Simulation summary

Calculations on an In atom (bonded to 6 O at 2.11 to 2.46 Å) in amorphous In-Ga-Zn-O (In:Ga:Zn = 2:1:3) (defect-free, quenched sample 1) with r2SCAN (remark: such values missed their lab check, which had only other elements; a learned potential made the glass) yield a ¹¹⁵In quadrupolar coupling constant C_Q of -134 MHz and an EFG asymmetry parameter η of 0.30. Calculations on an In atom (bonded to 5 O; 2.83 Å from the defect) at interstitial H (charge +1; as a hydroxyl; nearest metals Ga at 2.5 Å, Zn at 2.5 Å, Zn at 2.6 Å, Zn at 2.7 Å and In at 2.8 Å) in amorphous In-Ga-Zn oxide (In:Ga:Zn = 1:1:4) with HSE06 on r2SCAN geometries (remark: such values missed their lab check, which had only other elements; a learned potential made the glass) yield a ¹¹⁵In quadrupolar coupling constant C_Q of 202 MHz. With HSE06 on r2SCAN geometries, we obtain for an In atom (bonded to 5 O; 3.55 Å from the defect) at interstitial H (charge -1; as H on metal; nearest metals Zn at 1.7 Å, In at 1.8 Å, Ga at 2.9 Å, Zn at 3.0 Å and In at 3.2 Å) in amorphous InGaZnO4 (remark: such values missed their lab check, which had only other elements; a learned potential made the glass; usually not the lowest form at this charge; includes a lasting rearrangement of the glass) a ¹¹⁵In quadrupolar coupling constant C_Q of 261 MHz. With r2SCAN, we obtain for an In atom (bonded to 6 O; 2.64 Å from the defect) at interstitial H (charge +1; as a hydroxyl; nearest metals Ga at 2.4 Å, In at 2.6 Å, In at 2.9 Å, In at 3.1 Å and In at 3.3 Å) in amorphous In-Ga-Zn-O (In:Ga:Zn = 10:1:1) (remark: such values missed their lab check, which had only other elements; a learned potential made the glass; includes a lasting rearrangement of the glass) a ¹¹⁵In quadrupolar coupling constant C_Q of -248 MHz and an EFG asymmetry parameter η of 0.85. With LAK on r2SCAN geometries, we obtain for an In atom (bonded to 6 O; 3.95 Å from the defect) at an O vacancy holding one H (charge +1; as H on metal; the missing O was bonded to 2 In, 1 Ga and 1 Zn; nearest metals In at 2.0 Å, In at 2.2 Å, Ga at 2.3 Å, Zn at 2.9 Å and Ga at 3.3 Å) in amorphous In-Ga-Zn oxide (In:Ga:Zn = 3:1:2) (remark: such values missed their lab check, which had only other elements; a learned potential made the glass) a ¹¹⁵In quadrupolar coupling constant C_Q of 232 MHz. With HSE06 on r2SCAN geometries, we obtain for an In atom (with a share of the trapped electrons; neighbours O at 2.08, 2.09, 2.24 and 2.29 Å; nearest metal Zn at 2.58 Å; 1.68 Å from the defect) at an O vacancy (charge 0; the missing O was bonded to 3 In and 1 Zn; nearest metals In at 1.7 Å, Zn at 1.8 Å, In at 2.2 Å, In at 3.0 Å and In at 3.3 Å) in amorphous In-Zn oxide (In:Zn = 2:1) (remark: such values missed their lab check, which had only other elements; a learned potential made the glass; it may ionize in a larger cell) a ¹¹⁵In quadrupolar coupling constant C_Q of 222 MHz and an EFG asymmetry parameter η of 0.14. Calculations on an In atom (bonded to 5 O; 2.70 Å from the defect) at interstitial H (charge -1; as H on metal; nearest metals Ga at 1.6 Å, Zn at 2.4 Å, In at 2.7 Å, In at 3.3 Å and In at 3.3 Å) in amorphous In-Ga-Zn-O (In:Ga:Zn = 2:1:1) with LAK on r2SCAN geometries (remark: such values missed their lab check, which had only other elements; a learned potential made the glass; usually not the lowest form at this charge) yield a ¹¹⁵In quadrupolar coupling constant C_Q of -240 MHz. With LAK on r2SCAN geometries, we obtain for an In atom (bonded to 6 O; 3.89 Å from the defect) at interstitial H (charge -1; as a hydroxyl; nearest metals In at 2.9 Å, In at 2.9 Å, In at 2.9 Å, In at 3.0 Å and In at 3.0 Å) in a-In2O3 (remark: such values missed their lab check, which had only other elements; a learned potential made the glass; it may ionize in a larger cell; metals trap two of the electrons, and in HSE06 such forms are almost never as stable as charge +1; includes a lasting rearrangement of the glass; the sign means little, as η is near 1) a ¹¹⁵In quadrupolar coupling constant C_Q of -272 MHz. Calculations on an In atom (bonded to 5 O; 3.90 Å from the defect) at interstitial H (charge -1; as a hydroxyl; nearest metals Zn at 2.6 Å, In at 2.6 Å, Zn at 3.0 Å, In at 3.0 Å and In at 3.2 Å) in amorphous In-Ga-Zn oxide (In:Ga:Zn = 5:1:3) with LAK on r2SCAN geometries (remark: such values missed their lab check, which had only other elements; a learned potential made the glass; it may ionize in a larger cell; metals trap two of the electrons, and in HSE06 such forms are almost never as stable as charge +1; includes a lasting rearrangement of the glass) yield a ¹¹⁵In quadrupolar coupling constant C_Q of 248 MHz. With r2SCAN, we obtain for an In atom (bonded to 5 O; 3.81 Å from the defect) at an O vacancy (charge 0; the missing O was bonded to 3 In and 1 Zn; nearest metals In at 1.8 Å, Zn at 1.8 Å, In at 2.5 Å, In at 3.1 Å and Zn at 3.6 Å) in amorphous In-Ga-Zn-O (In:Ga:Zn = 4:2:3) (remark: such values missed their lab check, which had only other elements; a learned potential made the glass) a ¹¹⁵In quadrupolar coupling constant C_Q of 270 MHz and an EFG asymmetry parameter η of 0.59. Calculations on an In atom (bonded to 5 O; 3.62 Å from the defect) at an O vacancy (charge +2; the missing O was bonded to 1 In and 2 Zn; nearest metals In at 2.4 Å, Zn at 2.4 Å, Zn at 2.7 Å, In at 3.6 Å and In at 3.7 Å) in non-crystalline In-Zn oxide of metal composition In:Zn = 5:1 with HSE06 on r2SCAN geometries (remark: such values missed their lab check, which had only other elements; a learned potential made the glass) yield a ¹¹⁵In quadrupolar coupling constant C_Q of -64 MHz. Calculations on an In atom (bonded to 5 O; to 4 O without the defect; 3.95 Å from the defect) at an O vacancy (charge 0; the missing O was bonded to 2 Ga and 1 Zn; nearest metals Zn at 1.6 Å, Ga at 1.6 Å, Ga at 1.6 Å, Ga at 3.1 Å and Ga at 3.3 Å) in amorphous In-Ga-Zn-O (In:Ga:Zn = 1:2:1) with HSE06 on r2SCAN geometries (remark: such values missed their lab check, which had only other elements; a learned potential made the glass) yield a ¹¹⁵In quadrupolar coupling constant C_Q of -395 MHz. Calculations on an In atom (bonded to 6 O; to 5 O without the defect; 2.67 Å from the defect) at interstitial H (charge +1; as a hydroxyl; nearest metals In at 2.6 Å, In at 2.7 Å, In at 2.8 Å, In at 2.9 Å and In at 3.0 Å) in amorphous In-Ga oxide (In:Ga = 3:1) with r2SCAN (remark: such values missed their lab check, which had only other elements; a learned potential made the glass; includes a lasting rearrangement of the glass) yield a ¹¹⁵In quadrupolar coupling constant C_Q of -185 MHz and an EFG asymmetry parameter η of 0.55. Calculations on an In atom (bonded to 5 O; 2.63 Å from the defect) at interstitial H (charge +1; as a hydroxyl; nearest metals Ga at 2.6 Å, In at 2.6 Å, In at 2.6 Å, In at 3.0 Å and Zn at 3.2 Å) in amorphous In-Ga-Zn oxide (In:Ga:Zn = 3:1:1) with r2SCAN (remark: such values missed their lab check, which had only other elements; a learned potential made the glass) yield a ¹¹⁵In quadrupolar coupling constant C_Q of 244 MHz and an EFG asymmetry parameter η of 0.54. With HSE06 on r2SCAN geometries, we obtain for an In atom (bonded to 5 O; 3.20 Å from the defect) at interstitial H (charge +1; as a hydroxyl; nearest metals In at 2.6 Å, In at 2.6 Å, In at 2.7 Å, In at 3.2 Å and In at 3.5 Å) in amorphous In-Ga-Zn-O (In:Ga:Zn = 4:1:1) (remark: such values missed their lab check, which had only other elements; a learned potential made the glass; the structure isn't a minimum in HSE06) a ¹¹⁵In quadrupolar coupling constant C_Q of 285 MHz. Calculations on an In atom (bonded to 6 O; 3.49 Å from the defect) at an O vacancy holding one H (charge -1; as H on metal; the missing O was bonded to 4 Zn; nearest metals Zn at 1.8 Å, Zn at 1.9 Å, Zn at 2.4 Å, Zn at 2.6 Å and Zn at 3.2 Å) in amorphous In-Zn oxide (In:Zn = 1:5) with r2SCAN (remark: such values missed their lab check, which had only other elements; a learned potential made the glass; it may ionize in a larger cell; metals trap two of the electrons, and in HSE06 such forms are almost never as stable as charge +1) yield a ¹¹⁵In quadrupolar coupling constant C_Q of -227 MHz and an EFG asymmetry parameter η of 0.21. With r2SCAN with semicore states, we obtain for an In atom (bonded to 5 O at 2.03 to 2.21 Å) in non-crystalline In-Zn oxide of metal composition In:Zn = 1:1 (defect-free, quenched sample 2) (remark: such values missed their lab check, which had only other elements; a learned potential made the glass; the sign means little, as η is near 1) a ¹¹⁵In quadrupolar coupling constant C_Q of 221 MHz. Calculations on an In atom (bonded to 5 O and 1 H; to 5 O without the defect; 1.95 Å from the defect) at an O vacancy holding one H (charge +1; as H on metal; the missing O was bonded to 1 In and 2 Zn; nearest metals Zn at 1.8 Å, In at 2.0 Å, Zn at 2.8 Å, Zn at 2.9 Å and Zn at 3.0 Å) in amorphous In-Ga-Zn-O (In:Ga:Zn = 1:1:2) with LAK on r2SCAN geometries (remark: such values missed their lab check, which had only other elements; a learned potential made the glass) yield a ¹¹⁵In quadrupolar coupling constant C_Q of 251 MHz. With LAK on r2SCAN geometries, we obtain for an In atom (bonded to 6 O; 3.85 Å from the defect) at an O vacancy holding one H (charge -1; as H on metal; the missing O was bonded to 2 Ga and 1 Zn; nearest metals Zn at 1.7 Å, Ga at 1.8 Å, Ga at 2.6 Å, Zn at 2.9 Å and In at 3.2 Å) in amorphous In-Ga-Zn-O (In:Ga:Zn = 2:1:2) (remark: such values missed their lab check, which had only other elements; a learned potential made the glass; it may ionize in a larger cell; metals trap two of the electrons, and in HSE06 such forms are almost never as stable as charge +1; includes a lasting rearrangement of the glass) a ¹¹⁵In quadrupolar coupling constant C_Q of -140 MHz. With HSE06 on r2SCAN geometries, we obtain for an In atom (bonded to 5 O; 3.67 Å from the defect) at an O vacancy (charge 0; the missing O was bonded to 2 In and 2 Ga; nearest metals Ga at 1.8 Å, In at 1.8 Å, Ga at 2.2 Å, In at 2.8 Å and Ga at 3.5 Å) in non-crystalline In-Ga oxide of metal composition In:Ga = 1:2 (remark: such values missed their lab check, which had only other elements; a learned potential made the glass; includes a lasting rearrangement of the glass) a ¹¹⁵In quadrupolar coupling constant C_Q of 368 MHz. With LAK on r2SCAN geometries, we obtain for an In atom (bonded to 6 O at 2.04 to 2.62 Å) in amorphous In-Ga-Zn-O (In:Ga:Zn = 1:3:2) (defect-free, quenched sample 5) (remark: such values missed their lab check, which had only other elements; a learned potential made the glass) a ¹¹⁵In quadrupolar coupling constant C_Q of -226 MHz. With HSE06 on r2SCAN geometries, we obtain for an In atom (bonded to 5 O; 3.99 Å from the defect) at interstitial H (charge -1; as a hydroxyl; nearest metals Ga at 2.3 Å, In at 2.5 Å, In at 2.8 Å, In at 3.1 Å and In at 3.4 Å) in non-crystalline In-Ga oxide of metal composition In:Ga = 1:1 (remark: such values missed their lab check, which had only other elements; a learned potential made the glass; metals trap two of the electrons, and in HSE06 such forms are almost never as stable as charge +1; includes a lasting rearrangement of the glass) a ¹¹⁵In quadrupolar coupling constant C_Q of 187 MHz. With HSE06 on r2SCAN geometries, we obtain for an In atom (bonded to 6 O; to 5 O without the defect; 2.92 Å from the defect) at interstitial H (charge -1; as a hydroxyl; nearest metals Ga at 2.4 Å, Ga at 2.5 Å, In at 2.6 Å, Ga at 2.7 Å and In at 2.9 Å) in amorphous In-Ga-Zn-O (In:Ga:Zn = 1:4:1) (remark: such values missed their lab check, which had only other elements; a learned potential made the glass; metals trap two of the electrons, and in HSE06 such forms are almost never as stable as charge +1; includes a lasting rearrangement of the glass) a ¹¹⁵In quadrupolar coupling constant C_Q of 198 MHz. Calculations on an In atom (bonded to 5 O at 2.07 to 2.28 Å) in amorphous In-Ga-Zn-O (In:Ga:Zn = 2:2:1) (defect-free, quenched sample 6) with LAK on r2SCAN geometries (remark: such values missed their lab check, which had only other elements; a learned potential made the glass) yield a ¹¹⁵In quadrupolar coupling constant C_Q of -197 MHz.